Formula & Space group & Theory & Remark & Result \\
\hline
trigonal Cs3Cu2CdCl9 & P-3m1, trigonal & DFT-HSE06 & - & calculated energy gap 0.84 eV \\
monoclinic K3Tb2DySe6 & C2/m, monoclinic & r²SCAN+rVV10 & - & Dy–Se nearest-neighbor distance 2.87 Å; Tb–Se nearest-neighbor distance 2.88 Å; K–Se nearest-neighbor distance 3.26 Å \\
orthorhombic Ti2Pd & Cmcm, orthorhombic & DFT-r2SCAN & - & titanium 3d occupation number per atom 2.9; occupied Ti 3d band centre relative to EF -1.42 eV; palladium 4d occupation number per atom 9.3; occupied Pd 4d band centre relative to EF -3.66 eV \\
tetragonal Ca5As3F & I4/mcm, tetragonal & DFT-r2SCAN & - & in-plane (ab) hole effective mass 0.37 m0; hole effective mass along c 1.8 m0 \\
C24H32Cl12N6O2Pd3 & P-1 & r²SCAN+rVV10 & - & carbon 2p occupation number per atom 2.6; centroid of the occupied C 2p PDOS (E_VBM = 0) -6.00 eV; oxygen 2p occupation number per atom 4.7; centroid of the occupied O 2p PDOS (E_VBM = 0) -4.81 eV; chlorine 3p occupation number per atom 5.5; centroid of the occupied Cl 3p PDOS (E_VBM = 0) -2.38 eV \\
cubic Ni8RhTe8 & Fm-3m, cubic & DFT-r2SCAN & - & shear modulus μ 35.0 GPa; E 93.0 GPa; transverse contraction ratio 0.33; calculated density 7.58 g/cm^3; bulk modulus (K) 89.7 GPa; A^U 0.01 \\
monoclinic Ca3Ac2Sb3O14 & C2/m, monoclinic & DFT-r2SCAN & - & N(EF) with SOC 0.23 per eV per atom \\
MgGa6Al5 & C2/m & DFT-r2SCAN & - & bulk modulus B0 68 GPa \\
tetragonal CsAgBrCl & P4/nmm, tetragonal & r²SCAN+rVV10 & - & Ag–Cl nearest-neighbor distance 2.50 Å; Ag–Br nearest-neighbor distance 2.80 Å; Cs–Cl nearest-neighbor distance 3.38 Å \\
rhombohedral Sc4NiCu2Ga & R-3m, rhombohedral & DFT-r2SCAN & - & volume-normalized absorption cross section of a small nanosphere in water (400–700 nm) 19 μm²/μm³; volume-normalized absorption cross section of a small nanosphere in water (700–1350 nm) 11 μm²/μm³ \\
cubic ScFeRhIr & F-43m, cubic & DFT-r2SCAN & - & volume 15.0 Å³/atom \\
K3Ho3ZrSe8 & R-3m & r²SCAN+rVV10 & 4f levels left out & distance to the convex hull 8 meV per atom; calculated density 5.05 g/cm^3 \\